Computed values

With r2SCAN meta-GGA, we obtain for the magnesium aluminum boride MgAlB6 [Cmce] a ΔHf of 0.03 eV/atom.
Calculations on intermetallic Mg3Ru2 [P4/mbm] with r2SCAN meta-GGA yield a ΔHf of 0.13 eV/atom.
With r2SCAN meta-GGA, we obtain for Zn2GaPN4 [Pmn21] a ΔHf of -0.58 eV/atom.
With r2SCAN meta-GGA, we obtain for the actinium phosphide AcP [P63/mmc] a ΔHf of -1.70 eV/atom.
Calculations on the yttrium cobalt beryllium silicide Y2Co2BeSi [C2/m] with r2SCAN meta-GGA yield a ΔHf of -0.28 eV/atom.
With r2SCAN meta-GGA, we obtain for KTi4AsO2Te2 [P4/mmm] a ΔHf of -1.74 eV/atom.
Calculations on BeB2ON2 [Cmc21] with r2SCAN meta-GGA yield a ΔHf of -1.72 eV/atom.
Measurements on GaP (sphalerite, F-43m) find a formation enthalpy of -24.4 kcal/mol (298 K, dissociation pressure). Calculations on wurtzite GaP [P63mc] with DFT (PBEsol) yield a ΔHf of -0.40 eV/atom.